PBEsol predicts that GaB2N3 (Imm2) has a calculated bandgap of 2.78 eV.

PBE predicts that the (11-20) face of Ga2AlAs2Sb (P3m1) (4.2 Å thin film) has a conduction band minimum below the vacuum level of 3.70 eV.

PBE predicts that the (11-20) face of CdHgSe2 (cadmium mercury selenide) (P3m1) (6.6 Å thin film) has a surface formation energy of 0.18 J/m².

PET-MAD-S 1.6+D3(BJ) (machine-learned potential) gives HfTiBr8 (hafnium titanium bromide) (P2) an E_f of -1.68 eV/atom.